Calculated properties

amorphous Ga-Zn oxide (Ga:Zn = 2:1), Ga atom (bonded to 4 O; 3.57 Å from the defect) at interstitial H (charge -1; as H on metal; nearest metals Ga at 1.6 Å, Ga at 2.5 Å, Ga at 2.9 Å, Ga at 3.0 Å and Ga at 3.2 Å)
functional: HSE06 on r2SCAN geometries
remark: such values missed their lab check; a learned potential made the glass; usually not the lowest form at this charge
⁷¹Ga quadrupolar coupling constant C_Q: -17.8 MHz

COOH on Ir(111) precovered with C5HF6O2 (hfac) at 1.9 per nm², 1.61 nm² cell, hfac: hexafluoroacetylacetonate
functional: RPBE//rev-vdW-DF2
remark: the same calculation in rev-vdW-DF2 missed its lab check on clean surfaces
ΔE_form with H2O, CH4 and H2 gases as the energy reference: 2.61 eV

reaction Al(EtCp)Cl2* → AlCl2* + (EtCp)* on Al/Ru-terminated RuAl(110)
functional: r2SCAN+rVV10//rev-vdW-DF2
remark: the same calculation in rev-vdW-DF2 missed its lab check; an adsorbate's ring lies on the surface, and has nearly left its metal; the slab's lower magnetic state isn't used
activation barrier relative to the adsorbed reactant: 0.43 eV

O dangling bond backed by a single Hf near the interface of amorphous HfO2 deposited on monolayer MoS2, 1.4 Å into the amorphous HfO2 from interface 1, total charge 0, reaction: O-H + H′2 → O-H′ + HH′
functional: RPBE + transition-state theory with a kT/h prefactor
remark: one path at one site in one model; more than one step, with one saddle converged; not checked against measurements
base-10 logarithm of the zero-point-corrected forward rate in s⁻¹ at 125 °C: -0.6
base-10 logarithm of the zero-point-corrected forward rate in s⁻¹ at 400 °C: 5.1
log10 of the ZPE-corrected reverse rate constant in s⁻¹ at 125 °C: -0.5
log10 of the ZPE-corrected reverse rate constant in s⁻¹ at 400 °C: 5.2

SiO2(101) (α-cristobalite, 4.9 single silanols/nm²), band of the Si-O stretch of OH bonded to Si (mixed with the bend of OH bonded to Si; motion of the slab's own bonds; the higher in wavenumber of 2 such; 2 modes per cell) at the reacting site before the step O-SiMe3* + AlMe2(OiPr) → O-AlMe(OiPr)* + SiMe4 (earlier: SiMe3(NMe2) binds at O-H and loses NMe2 as HNMe2), 1.6 nm² cell
functional: r2SCAN+rVV10
remark: such values missed their lab check in r2SCAN+rVV10
position of the band's lowest-lying mode in the harmonic approximation: 952 1/cm
harmonic vibrational frequency of the band's highest mode: 978 1/cm

Br transfer to the surface (MoO2Br2* → MoO2Br* + Br*) on the Si-terminated Mo3Si(110) slab with a preadsorbed O layer of 11.8 atoms nm⁻², 1.35 nm² cell
functional: optB88-vdW//rev-vdW-DF2
remark: the same calculation in rev-vdW-DF2 missed its lab check on clean surfaces' barriers; the layer has a lower arrangement that the search missed; the saddle has no imaginary mode on a rigid slab; the surface itself rearranges; the layer rearranges into a higher form than its reference, and a lower one may exist; any barrier to entering the layer is left out
saddle-point energy with respect to the gaseous reactant: -2.01 eV

Al on Hf's site in a stack of monoclinic HfO2(010) between TiN(001) electrodes with 7.5 more O per nm², 5.8 Å from the electrode's outer plane at interface 1, in the monoclinic HfO2, at a site bonded to 7 O, 9.4×10¹³ per cm²
functional: LAK
remark: one site in one model
equilibrium defect charge state at the electrode's Fermi level: -1 e
Bader electrons gained by the electrode from the defect: -0.35
Q_Bader(Al): 2.60 e

gas-phase dissociative ionization e⁻ + BMe3(PMe3) → BMe3⁺ + PMe3 + 2 e⁻
functional: r2SCAN-D4//ωB97X-D3(BJ)
remark: not checked against measurements
0 K thermochemical threshold energy: 10.22 eV

BAs (F-43m) with Si on 3.12% of the B sites (1.1×10²¹ cm⁻³), periodic array of neutral dopants, at the undoped r2SCAN lattice, no spin-orbit coupling
functional: LAK on r2SCAN geometries
remark: not checked against measurements
number of free electrons per dopant atom: 1

trinickel silicide (Ni3Si) in Pm-3m, #221, Ge diffusing by the vacancy mechanism, starting from Ge on Ni's site and a vacancy of Ni, whose lowest pair has Ge moved to Si's site, rich limits set by the pure elements or spontaneous vacancies, ignoring other compounds
functional: optB86b-vdW on r2SCAN geometries
remark: the same calculation in r2SCAN missed its lab check; an upper bound; diffusion in real samples may be far faster
E_a for diffusion, equilibrium c_v, Ni-rich: 2.24 eV
E_a for diffusion, equilibrium c_v, Si-rich: 1.64 eV

bare W(110), O atom (in CO; bonded to C, and to 2 W of the surface) of reacted COS (split into CO (on W) and S (on W)), coverage 0.88 per nm²
functional: RPBE ΔSCF on r2SCAN+rVV10 geometries
remark: its lab check passed, but had no case like this; other products may be lower
O 1s binding energy (referenced to the Fermi level, calibrated to one measured line): 531.73 eV

w-aluminum nitride, Pt_Al center, charge +1, spin 1, about C3v symmetry, nucleus: Pt with 4 N at 2.03 to 2.05 Å, part of the defect and with the most spin
functional: hybrid DFT (HSE06)
integrated spin magnetization in the atom's Voronoi volume: 0.900 electrons
atomic s spin population ρ_s (PAW sphere): -0.003 electrons
local p-channel spin population (PAW-sphere projection): 0.039 electrons
d-orbital spin population in the atom's PAW sphere: 0.731 electrons